Calculated properties

With HSE06 on r2SCAN geometries, we obtain for an O atom (bonded to 4 Zn; 3.84 Å from the defect) at interstitial H (charge -1; as a hydroxyl; nearest metals Ga at 2.4 Å, Zn at 2.4 Å, Zn at 2.8 Å, Zn at 3.0 Å and Zn at 3.1 Å) in a-GaZnO (Ga:Zn = 1:5) (remark: such values missed their lab check; a learned potential made the glass; metals trap two of the electrons, and in HSE06 such forms are almost never as stable as charge +1; includes a lasting rearrangement of the glass) a C_Q (e²qQ/h) of ¹⁷O of -1.92 MHz.
With r2SCAN, we obtain for B interstitial at the 90° Shockley partial dislocation in C (#227) (Burgers vector 1/6⟨112⟩, line along ⟨110⟩, glide plane (111), core structure: glide set, with the double-period reconstruction, one defect per 10.1 Å of line) a nearest-neighbour distance of B in the bulk, charge state -1 of 1.59 Å, a Löwdin atomic charge on B in the bulk (q = -1) of -0.04 e and a m_Hirshfeld(B) in the bulk, q = -1 of 0.01 μB.
With r2SCAN, we obtain for Cu at the Al position in AlGa₇As₈ (#216) (ordered alloy) a Bader charge of the Cu atom in charge state 0 of 0.28 e, a Bader charge of the Cu atom in charge state -1 of 0.26 e and a Bader charge of the Cu atom in charge state -2 of 0.20 e.
With binary-encounter-Bethe (BEB) theory on G0W0 levels//ωB97X-D3(BJ), we obtain for gaseous Sb(vinyl)2 (name: divinylantimony) (remark: this method missed its lab check) a peak electron-impact TICS of 15.8 Å².
Calculations on a bilayer of GaSe-type Ga2SSe (Se-Ga-Ga-S from the bottom) on HfS2 in AbC BccB stacking (sites lettered from the bottom, anions in capitals, strained to a common lattice) with HSE06-D3(BJ) on r2SCAN+rVV10 geometries (remark: not checked against measurements; sensitive to the layer spacing, which this method didn't relax) yield an energy relative to AbC AbbA stacking of 15.44 meV per unit cell.
Calculations on a free-standing (0001) film of 7 cation layers cut from wurtzite (P63mc) GaN (2×2 cell, with 3 × (OH⁻ added on the positive face and H⁺ added on the negative face), doped with 1 In for Ga per 35 Å² cell, dopants in the outermost cation layer at the polarization's positive face) with r2SCAN+rVV10 (remark: not checked against measurements) yield a mean CN_eff(In) of 5.4, a ⟨d_bond⟩ of In of 2.218 Å, an average Bader charge on the indium atoms of 1.80 e and a mean Δ(bond vector) far from dopants of 0.00 Å.
Calculations on Cd on Ga's site next to Si on Ga's site in wurtzite GaN (P63mc) (in its lowest form at each charge) with HSEsol (remark: not checked against measurements) yield an algebraically smallest eigenvalue of P_ij, the elastic dipole tensor, in the +1 charge state with E_F at the valence-band edge (positive if the crystal expands) of 0.9 eV, an intermediate principal value of the elastic dipole tensor (positive = expansive) for charge state +1, Fermi level at the VBM of 3.1 eV and a P_1 in the +1 charge state for E_F = E_v (elastic dipole principal values ordered P_1 ≥ P_2 ≥ P_3, positive for dilatation of the crystal) of 7.6 eV.
Calculations on InP (F-43m) with Pb on 1.56% of the In sites (3.1×10²⁰ cm⁻³) (periodic array of neutral dopants, at the undoped r2SCAN+rVV10 lattice, no spin-orbit coupling) with LAK on r2SCAN geometries (remark: not checked against measurements) yield a v_doped/v_undoped (conduction band velocity, supercell folding corrected, at the filling level for one electron per dopant) of 0.99, a spectral weight of the unfolded conduction band at the level corresponding to one electron per dopant of 91 %, a Pb character of the CB (at E_F for 1 e⁻ per dopant) of 0.3 % and a projection of the pristine host conduction band onto the atom the dopant replaces, at the Fermi energy assuming one electron per dopant of 0.9 %.
With HISS + one-dimensional multiphonon theory with HSE06 coupling, we obtain for P on Ge's site next to a vacancy of Si in zinc-blende SiGe (F-43m) (an ordered alloy, net spin 1 μB at charge 0 and 2 μB at charge -1) (remark: the spin is unsure; the carrier changes its orbital on the way; other routes probably dominate; such values missed their lab check badly, and real capture can be far faster) an electron-capture cross section of the 0 charge state at 300 K, direct multiphonon process of 3.1e-22 cm².
Calculations on a H–Ga defect pair (Hᵢ–Ga_As) in GaAs (net spin moment: 1 μB for charge 0, 0 μB for charge -1) with HSE06 (remark: from an extrapolated curve; such barriers missed their lab check, and real ones can be far lower) yield a ΔE_b for hole capture, q = -1 (classical, from potential energy curves along the configuration coordinate) of 0.15 eV.
With rev-vdW-DF2, we obtain for solid Ba(diglyme)2(C2H12B2N)2 (C2H12B2N has SMILES [BH3-][N+]([BH3-])(C)C) (molecular crystal, space group P21/c, 4 formula units per primitive cell) a density of 1.316 g/cm3 and a length of the unique-axis lattice vector of 16.977 Å.
Calculations on a Cl atom (bonded to 2 Ga of the surface) of reacted Cl2 (split into Cl (on O) and Cl (on Ga)) on bare β-Ga2O3(010) (coverage 0.73 per nm²) with r2SCAN ΔSCF on r2SCAN+rVV10 geometries (remark: not checked against measurements; the surface is metastable, as it has a lower form; other products may be lower) yield a Cl 2p3/2 core-level shift (CLS) from Cl bonded to Cl in the free Cl₂ molecule of -2.40 eV, an initial-state Cl 2p3/2 CLS vs Cl bonded to Cl in Cl₂(g) of -0.38 eV and a final-state term of the Cl 2p3/2 CLS (ref. Cl bound to Cl in gas-phase Cl₂) of -2.02 eV.